MnBe$_2$P$_2$ [P4$_2$/nmc] by r²SCAN → shear modulus G 42 GPa, E 107 GPa
Li$_3$La$_3$Sb$_4$ [I$\bar{4}$3d], (211) face by r²SCAN → specific surface energy 0.53 J/m^2
CsMo20Sb8P16 [P-6m2] by r2SCAN+rVV10 → magnetization M 0.00 μB/atom
Cs$_3$Ba(PO$_4$)Te [Pmc2$_1$] by HSE06 → calculated E$_g$^dir 3.29 eV, ρ 4.61 g/cm³, formation energy ΔE$_{cp}$ relative to the most competing phases 52 meV/atom
CaPbMg$_7$Si$_7$F$_{48}$ [R3] by r²SCAN → magnetization M 0.00 μB/atom
Be$_2$GeSiN$_4$ [I$\bar{4}$2m], (001) face by r²SCAN → specific surface energy 2.73 J/m^2
Ti8Pt8InSi7 [F-43m] by PBEsol → ρ 9.19 g/cm³, formation energy ΔE$_{cp}$ relative to the most competing phases 115 meV/atom, total density of states (TDOS) at E$_F$ 0.51 per eV per atom
BaThSc$_2$PtGeN [P4/nmm] by r²SCAN → magnetization M 0.00 μB/atom
Li3PSe4 [Pmn21] by r²SCAN → ρ 3.29 g/cm³, formation energy ΔE$_{cp}$ relative to the most competing phases 14 meV/atom, atomization energy per atom 3.18 eV per atom
AlAsO4 [Cmmm] by a fit to the RPA's screening (on r2SCAN's bands) → inverse range of the dielectric screening 1.51 Å⁻¹
BiGe$_{24}$Si$_{11}$O$_{71}$F [P1] by r²SCAN → ρ 3.47 g/cm³, atomization energy per atom 5.33 eV per atom
Y$_2$Ta$_3$Ge$_4$ [P4$_1$2$_1$2] by r²SCAN → mean E$_{vac}$ for a set of vacancies 2.40 eV
MgInF5 [C2/c] by r²SCAN → volume per atom 13.1 Å3/atom
HfTi4N4 [I4/m] by r²SCAN → ρ 7.18 g/cm³, formation energy ΔE$_{cp}$ relative to the most competing phases 47 meV/atom, atomization energy per atom 6.68 eV per atom, total density of states (TDOS) at E$_F$ 0.48 per eV per atom
AgAl$_2$Br$_8$ [C2/m] by r2SCAN+rVV10 → largest local moment 0.30 μB, J$_s$ 0.00 T, min(E$_{non}$-FM) − E$_{FM}$ -1 meV per magnetic atom
KSc$_4$Zr$_4$Nb$_2$C$_9$F$_2$ [R$\bar{3}$m] by r²SCAN → magnetization M 0.00 μB/atom